Calculated properties

According to r²SCAN, an O atom (bonded to 1 Ga and 3 Zn; to 1 Ga and 2 Zn without the defect; 3.13 Å from the defect) at an O vacancy with one H 2.3 Å away (charge -1; as H on metal; the missing O was bonded to 2 Ga and 1 Zn; the metals nearest to the vacant site are Ga at 1.6 Å, Ga at 1.8 Å, Zn at 2.5 Å, Zn at 2.9 Å and Zn at 3.3 Å) in amorphous oxide of Ga and Zn in the atomic ratio 1:5 (remark: such values missed their lab check; a learned potential made the glass; metals trap two of the electrons, and in HSE06 such forms are almost never as stable as charge +1) has a C_Q(¹⁷O) of 3.92 MHz and an electric field gradient asymmetry parameter of 0.03.
At the HSE06 on r²SCAN geometries level, an O atom (bonded to 2 In and 1 Ga; to 3 In and 1 Ga without the defect; 3.47 Å from the defect) at an O vacancy holding one H (charge +1; as H on metal; the missing O was bonded to 2 In and 2 Zn; nearest metals Zn at 1.5 Å, In at 2.2 Å, In at 2.3 Å, Zn at 2.3 Å and Zn at 3.4 Å) in amorphous multicomponent oxide with In, Ga and Zn cations in a mole ratio of 3:1:1 (remark: such values missed their lab check; a learned potential made the glass) shows a C_Q(¹⁷O) of 4.69 MHz.
At the r²SCAN level, an O atom (bonded to 1 Ga and 3 Zn at 1.87 to 2.24 Å) in amorphous multicomponent oxide with In, Ga and Zn cations in a mole ratio of 1:3:6 (non-defective cell, melt-quench realization 7) (remark: such values missed their lab check; a learned potential made the glass; the sign means little, as η is near 1) shows a C_Q(¹⁷O) of 3.08 MHz and an electric field gradient asymmetry parameter of 0.91.
According to LAK on r²SCAN geometries, an O atom (bonded to 3 Ga; 3.81 Å from the defect) at an O vacancy (charge +2; the missing O was bonded to 3 Ga; nearest metals Ga at 2.3 Å, Ga at 2.3 Å, Ga at 2.9 Å, Ga at 3.0 Å and Zn at 3.3 Å) in amorphous Ga-Zn oxide (Ga:Zn = 5:1) (remark: such values missed their lab check; a learned potential made the glass; includes a lasting rearrangement of the glass) has a C_Q(¹⁷O) of 6.41 MHz.
At the HSE06 on r²SCAN geometries level, an O atom (bonded to 3 Ga; 2.76 Å from the defect) at an O vacancy holding one H (charge -1; as H on metal; the missing O was bonded to 3 Ga; nearest metals Ga at 1.9 Å, Ga at 2.1 Å, Ga at 2.4 Å, Ga at 2.7 Å and Ga at 3.4 Å) in amorphous oxide of In and Ga in the atomic ratio 1:2 (remark: such values missed their lab check; a learned potential made the glass; it may ionize in a larger cell; metals trap two of the electrons, and in HSE06 such forms are almost never as stable as charge +1) shows a C_Q(¹⁷O) of 4.94 MHz.
According to r²SCAN, an O atom (neighbours Zn at 1.96 Å (which has 4 O), Zn at 2.04 Å (4 O), Zn at 2.05 Å (4 O), In at 2.14 Å (5 O); 2.43 Å from the defect) at an O vacancy (charge +2; the missing O was bonded to 1 In and 3 Zn; nearest metals Zn at 1.8 Å, Zn at 2.0 Å, Zn at 2.2 Å, In at 2.4 Å and Ga at 3.5 Å) in amorphous multicomponent oxide with In, Ga and Zn cations in a mole ratio of 1:1:4 (remark: such values missed their lab check; a learned potential made the glass; the sign means little, as η is near 1) has a C_Q(¹⁷O) of -2.04 MHz and an electric field gradient asymmetry parameter of 0.80.
At the LAK on r²SCAN geometries level, an O atom (bonded to 2 In and 1 Zn; 3.36 Å from the defect) at interstitial H (charge +1; as a hydroxyl; nearest metals Zn at 2.3 Å, Zn at 2.4 Å, In at 2.7 Å, Zn at 2.9 Å and In at 2.9 Å) in amorphous In-Zn oxide (In:Zn = 2:1) (remark: such values missed their lab check; a learned potential made the glass) shows a C_Q(¹⁷O) of 4.75 MHz.
According to r²SCAN, an O atom (neighbours In at 2.09 Å (which has 5 O), In at 2.18 Å (5 O), In at 2.25 Å (5 O), In at 2.35 Å (5 O); 2.8 Å from the defect) at interstitial H (charge -1; as H on metal; nearest metals In at 1.9 Å, In at 2.2 Å, Ga at 2.9 Å, Zn at 2.9 Å and In at 3.1 Å) in amorphous multicomponent oxide with In, Ga and Zn cations in a mole ratio of 10:1:1 (remark: such values missed their lab check; a learned potential made the glass; usually not the lowest form at this charge) has a C_Q(¹⁷O) of 2.15 MHz and an electric field gradient asymmetry parameter of 0.75.
According to HSE06 on r²SCAN geometries, an O atom (bonded to 2 In and 1 Ga; 3.01 Å from the defect) at an O vacancy holding one H (charge +1; as H on metal; the missing O was bonded to 2 In and 2 Ga; nearest metals Ga at 1.8 Å, Ga at 2.6 Å, In at 2.7 Å, Ga at 3.5 Å and Ga at 3.5 Å) in amorphous In-Ga oxide (In:Ga = 2:1) (remark: such values missed their lab check; a learned potential made the glass; includes a lasting rearrangement of the glass) has a C_Q(¹⁷O) of 6.13 MHz.
At the r²SCAN level, an O atom (bonded to 2 Ga and 1 Zn; 2.49 Å from the defect) at interstitial H (charge -1; as H on metal; nearest metals Ga at 1.6 Å, Zn at 2.1 Å, Zn at 2.8 Å, Ga at 2.9 Å and Zn at 3.5 Å) in amorphous oxide of Ga and Zn in the atomic ratio 2:1 (remark: such values missed their lab check; a learned potential made the glass; usually not the lowest form at this charge; includes a lasting rearrangement of the glass) shows a C_Q(¹⁷O) of 5.19 MHz and an electric field gradient asymmetry parameter of 0.65.
According to HSE06 on r²SCAN geometries, an O atom (bonded to 2 Ga and 1 Zn; 3.36 Å from the defect) at an O vacancy (charge 0; the missing O was bonded to 4 Zn; nearest metals Zn at 1.8 Å, Zn at 1.8 Å, Zn at 1.9 Å, Zn at 3.0 Å and Ga at 3.3 Å) in amorphous oxide of Ga and Zn in the atomic ratio 1:1 (remark: such values missed their lab check; a learned potential made the glass) has a C_Q(¹⁷O) of 4.83 MHz.
According to r²SCAN, an O atom (bonded to 1 In and 2 Ga at 1.86 to 2.09 Å) in amorphous multicomponent oxide with In, Ga and Zn cations in a mole ratio of 3:2:1 (non-defective cell, melt-quench realization 5) (remark: such values missed their lab check; a learned potential made the glass) has a C_Q(¹⁷O) of 4.81 MHz and an electric field gradient asymmetry parameter of 0.58.
According to r²SCAN, an O atom (bonded to 1 In, 2 Ga and 1 Zn; 2.47 Å from the defect) at an O vacancy with one H 2.6 Å away (charge -1; as H on metal; the missing O was bonded to 1 In, 1 Ga and 1 Zn; the metals nearest to the vacant site are In at 1.5 Å, Ga at 1.6 Å, Ga at 2.6 Å, Ga at 3.5 Å and Ga at 3.6 Å) in InGaZnO$_4$ (amorphous) (remark: such values missed their lab check; a learned potential made the glass; the structure isn't a minimum in HSE06; metals trap two of the electrons, and in HSE06 such forms are almost never as stable as charge +1) has a C_Q(¹⁷O) of 1.81 MHz and an electric field gradient asymmetry parameter of 0.85.
At the r²SCAN level, an O atom (bonded to 2 In and 2 Zn; 3.42 Å from the defect) at an O vacancy holding two H (charge 0; as two H on metals; the missing O was bonded to 2 In and 1 Zn; nearest metals Zn at 1.8 Å, In at 1.9 Å, In at 2.4 Å, In at 3.1 Å and Zn at 3.6 Å) in amorphous oxide of In and Zn in the atomic ratio 1:2 (remark: such values missed their lab check; a learned potential made the glass) shows a C_Q(¹⁷O) of 1.45 MHz and an electric field gradient asymmetry parameter of 0.58.
According to LAK on r²SCAN geometries, an O atom (bonded to 3 Ga; 2.58 Å from the defect) at interstitial H (charge -1; as H on metal; nearest metals Ga at 1.5 Å, Ga at 2.2 Å, Ga at 2.6 Å, Ga at 3.2 Å and Ga at 3.3 Å) in amorphous oxide of In and Ga in the atomic ratio 1:5 (remark: such values missed their lab check; a learned potential made the glass; usually not the lowest form at this charge) has a C_Q(¹⁷O) of -4.27 MHz.
According to HSE06 on r²SCAN geometries, an O atom (bonded to 4 In at 2.20 to 2.25 Å) in amorphous oxide of In and Zn in the atomic ratio 5:1 (non-defective cell, melt-quench realization 3) (remark: such values missed their lab check; a learned potential made the glass) has a C_Q(¹⁷O) of -2.59 MHz.
According to r²SCAN, an O atom (bonded to 1 In and 3 Zn; 3.98 Å from the defect) at an O vacancy holding one H (charge -1; as H on metal; the missing O was bonded to 4 Zn; nearest metals Zn at 1.8 Å, Zn at 1.9 Å, Zn at 2.1 Å, Zn at 2.1 Å and Ga at 3.5 Å) in amorphous multicomponent oxide with In, Ga and Zn cations in a mole ratio of 5:1:6 (remark: such values missed their lab check; a learned potential made the glass; it may ionize in a larger cell; metals trap two of the electrons, and in HSE06 such forms are almost never as stable as charge +1; the sign means little, as η is near 1) has a C_Q(¹⁷O) of 2.45 MHz and an electric field gradient asymmetry parameter of 0.92.
At the HSE06 on r²SCAN geometries level, an O atom (bonded to 2 Ga and 1 Zn; 3.01 Å from the defect) at an O vacancy (charge +2; the missing O was bonded to 2 Ga and 1 Zn; nearest metals Ga at 1.9 Å, Zn at 2.6 Å, Ga at 2.6 Å, Ga at 3.3 Å and Zn at 3.4 Å) in amorphous In-Ga-Zn oxide (In:Ga:Zn = 1:3:2) (remark: such values missed their lab check; a learned potential made the glass) shows a C_Q(¹⁷O) of 4.09 MHz.
According to LAK on r²SCAN geometries, an O atom (bonded to 1 In, 1 Ga and 1 Zn; 2.51 Å from the defect) at an O vacancy holding one H (charge +1; as H on metal; the missing O was bonded to 1 In and 2 Ga; nearest metals Ga at 1.7 Å, Ga at 2.2 Å, In at 2.3 Å, In at 3.0 Å and Zn at 3.4 Å) in amorphous In-Ga-Zn oxide (In:Ga:Zn = 2:1:1) (remark: such values missed their lab check; a learned potential made the glass) has a C_Q(¹⁷O) of -2.88 MHz.
According to r²SCAN, an O atom (bonded to 4 Ga; 3.44 Å from the defect) at an O vacancy holding two H (charge 0; as two H on metals; the missing O was bonded to 3 Ga; nearest metals Ga at 1.9 Å, Ga at 2.2 Å, Ga at 2.6 Å, Ga at 2.7 Å and Ga at 2.9 Å) in Ga$_2$O$_3$ (amorphous) (remark: such values missed their lab check; a learned potential made the glass) has a C_Q(¹⁷O) of 2.44 MHz and an electric field gradient asymmetry parameter of 0.67.
According to LAK on r²SCAN geometries, an O atom (bonded to 1 In and 2 Ga; 3.08 Å from the defect) at interstitial H (charge -1; as H on metal; nearest metals In at 1.9 Å, In at 2.0 Å, Ga at 2.7 Å, In at 3.2 Å and In at 3.2 Å) in amorphous In-Ga oxide (In:Ga = 3:1) (remark: such values missed their lab check; a learned potential made the glass; usually not the lowest form at this charge; includes a lasting rearrangement of the glass; the sign means little, as η is near 1) has a C_Q(¹⁷O) of -4.32 MHz.
According to r²SCAN, an O atom (bonded to 1 In and 2 Ga; 2.77 Å from the defect) at an O vacancy (charge 0; the missing O was bonded to 2 In and 2 Ga; nearest metals Ga at 1.6 Å, In at 2.0 Å, In at 2.2 Å, Ga at 2.2 Å and Zn at 3.5 Å) in amorphous multicomponent oxide with In, Ga and Zn cations in a mole ratio of 2:3:1 (remark: such values missed their lab check; a learned potential made the glass) has a C_Q(¹⁷O) of 3.67 MHz and an electric field gradient asymmetry parameter of 0.60.
According to LAK on r²SCAN geometries, an O atom (bonded to 2 In and 2 Zn; 3.70 Å from the defect) at an O vacancy holding one H (charge -1; as H on metal; the missing O was bonded to 1 In and 3 Zn; nearest metals Zn at 1.9 Å, Zn at 2.1 Å, Zn at 2.1 Å, In at 2.2 Å and Zn at 3.1 Å) in amorphous oxide of In and Zn in the atomic ratio 1:3 (remark: such values missed their lab check; a learned potential made the glass; it may ionize in a larger cell; metals trap two of the electrons, and in HSE06 such forms are almost never as stable as charge +1) has a C_Q(¹⁷O) of 2.54 MHz.
According to HSE06 on r²SCAN geometries, an O atom (bonded to 1 Ga and 3 Zn; 3.64 Å from the defect) at interstitial H (charge -1; as a hydroxyl; nearest metals Zn at 2.3 Å, In at 2.6 Å, Ga at 2.8 Å, In at 2.9 Å and Zn at 3.0 Å) in amorphous multicomponent oxide with In, Ga and Zn cations in a mole ratio of 5:1:3 (remark: such values missed their lab check; a learned potential made the glass; it may ionize in a larger cell; metals trap two of the electrons, and in HSE06 such forms are almost never as stable as charge +1) has a C_Q(¹⁷O) of -2.43 MHz.